Calculated properties

With r²SCAN, we obtain for TiNbW2Al12 (space group Pmmm) a mean density of states in a window of roughly ±0.4 eV centred on EF of 0.323 states/eV per atom.

Calculations on Ir4ZnSn7 (space group Immm) (close pair) with GGA-PBEsol yield a mean density of states in a window of roughly ±0.4 eV centred on EF of 0.519 states/eV per atom.

Calculations on the point defect Zn_Ga in tetragonal NbAgGa2 intermetallic (space group P4/mmm) (1 in 16) with HSE yield a mean density of states in a window of roughly ±0.4 eV centred on EF of 0.228 states/eV per atom.

Calculations on Ta substituting for Mo in TiWMo2Co12 (space group P-6m2) (1 in 6) with OFR2 yield a mean density of states in a window of roughly ±0.4 eV centred on EF of 0.913 states/eV per atom.

With r²SCAN, we obtain for Rh2Ir5Pt (space group C222) a mean density of states in a window of roughly ±0.4 eV centred on EF of 1.039 states/eV per atom, a polycrystalline shear modulus in the Voigt-Reuss-Hill approximation of 201.6 GPa, an E_Hill of 505.6 GPa, an energy of mixing ΔE_mix (reference states: RhPt3 and RhIr3, both in space group I4/mmm) of 14.53 meV per atom, a ν_VRH of 0.254 and a longitudinal wave speed cL in a polycrystal of 5.539 km s⁻¹.

Calculations on Ta substituting for Sc (15-fold site) in Sc2Ni12P7 (space group P-6) (1 in 4) with r²SCAN yield a mean density of states in a window of roughly ±0.4 eV centred on EF of 0.487 states/eV per atom.

With r²SCAN, we obtain for the point defect Zn_Ge (9-fold site) in monoclinic strontium gold germanide (Sr2Au2Ge3) (space group P21/m) (1 in 12) a mean density of states in a window of roughly ±0.4 eV centred on EF of 0.324 states/eV per atom.

Calculations on the neutral point defect V_Ti (12-fold site) in rhombohedral TiW intermetallic (space group R3) (32-atom cell) with r2SCAN+D3(BJ)-ATM (remark: doubtful: the average over energy may be far from the value at the Fermi level itself, and can even change the other way) yield a mean density of states in a window of roughly ±0.4 eV centred on EF of 0.952 states/eV per atom.

Calculations on orthorhombic hafnium tungsten molybdenum silicide (HfW2MoSi8) (space group Fmmm) with rMS-RPBEl yield a mean density of states in a window of roughly ±0.4 eV centred on EF of 0.285 states/eV per atom.

With r2SCAN-L, we obtain for a neutral Sr vacancy (16-fold site) in Sr5Al6 (space group P-6m2) (33-atom cell) a mean density of states in a window of roughly ±0.4 eV centred on EF of 0.646 states/eV per atom.

With GGA-PBEsol, we obtain for Sc3Ta2NbC6 (space group C2/m) a mean density of states in a window of roughly ±0.4 eV centred on EF of 0.163 states/eV per atom, a polycrystalline shear modulus in the Voigt-Reuss-Hill approximation of 179.7 GPa, an E_Hill of 433.0 GPa, a ν_VRH of 0.205, a longitudinal wave speed cL in a polycrystal of 7.780 km s⁻¹ and a shear sound speed (polycrystalline) of 4.739 km s⁻¹.

Calculations on a neutral Hf-on-Sb antisite in Hf5CuSb3 (space group P63/mcm) (36-atom cell) with GGA-PBEsol yield a mean density of states in a window of roughly ±0.4 eV centred on EF of 0.616 states/eV per atom.